First-principles data

compound & symmetry & system & method & remark & result & expt. \\
\hline
Hf4Ga3Si5 & Cm & - & HSE06 & - & electronic DOS in a window of about ±0.4 eV centered on the Fermi energy 0.270 states/eV per atom & - \\
Pb4SnS3Se2 & Imm2 & - & LDA & - & average volume per atom 25.8 Å^3/atom & - \\
AlAs₃Ga₃P & Pmm2 & ε_biax = +1.5% in the (001) plane & r²SCAN+D4 & - & minimum optical phonon frequency ω_min at the Γ point (imaginary modes negative) 78.74 cm-1; mean high-frequency relative permittivity 10.16; zero-frequency electronic refractive index (directional average) 3.188 & - \\
In₂N₄SnZn & I4̄ & - & PET-OMAD-S (machine-learned potential) & - & Voigt–Reuss–Hill shear modulus 56.55 GPa; E_VRH 149.0 GPa; elastic tensor component C11 180.2 GPa; elastic tensor component C12 116.4 GPa; elastic tensor component C13 113.7 GPa; elastic tensor component C33 177.2 GPa & - \\
Hf3Te & Pm-3m & - & optB88-vdW & - & electronic DOS in a window of about ±0.2 eV centered on the Fermi energy 0.935 states/eV per atom; average vF 3.526 10⁵ m/s & - \\
Br₆InRb₂Sc & R3̄ & - & PET-MAD-S 1.6 (machine-learned potential) & - & heat of formation -1.87 eV/atom & - \\
Ni2Ag2SnSb & P4mm & - & HSE06 & without LO-TO splitting & highest phonon wavenumber at q = 0 (without LO–TO splitting) 201 cm-1 & - \\
Cu3AuSn2 & P-3m1 & - & PBEsol & - & ρ × λ parallel to the c axis 10.58 10⁻¹⁶ Ω m² & - \\
CaIn₂Te₄ & I4̄ & - & PBEsol & - & average volume per atom 34.7 Å^3/atom & - \\
InLiTe₂ & P3̄m1 & at 6 GPa & PBE0+SOC & - & calculated band-gap energy 1.12 eV & InLiTe2 (chalcopyrite, I-42d) at ambient pressure: band gap = 1.46 eV \\
H8N2IBr & P4mm & - & rVV10 & - & highest zone-center phonon frequency of the computed cell 3126 cm-1; mixing enthalpy with respect to P4/nmm H₄NI and P4/nmm H₄NBr 4.159 meV atom⁻¹ & - \\
GeRhTi & P6̄2m & - & PBEsol & - & heat of formation -0.81 eV/atom & - \\